At the HISS level, V substituting for Cd (site 3 of 3) in MgCd7Te8 in I-42m (1 in 14) shows a calculated largest eigenvalue gap in the neighborhood of the Fermi level of 1.811 eV, a calculated HOMO-LUMO gap of 1.811 eV, a total spin moment ms of the cell of 3 μ_B and a highest spin moment of any atom of 2.735 μ_B.
According to rMGGAC, the (110) Ca2MgSr2 surface in I4/mmm (14.7 Å thick film) (remark: doubtful: the run may have ended in a false, metastable or unconverged electronic or spin state) has an electron work function of 2.72 eV.